[r²SCAN] Cd2MgHg2ZnS6 (Cm): shortest center-to-vertex distance in the Hg coordination polyhedron = 2.529 angstrom, maximum distance from Hg to its first-shell neighbors = 2.585 angstrom
[r²SCAN] Ag2HgGeS3Te (Cm): shortest center-to-vertex distance in the Hg coordination polyhedron = 2.619 angstrom, maximum distance from Hg to its first-shell neighbors = 2.750 angstrom
[HSE06] Zn2HgAsI3 (Pm): shortest center-to-vertex distance in the Hg coordination polyhedron = 2.510 angstrom, maximum distance from Hg to its first-shell neighbors = 2.510 angstrom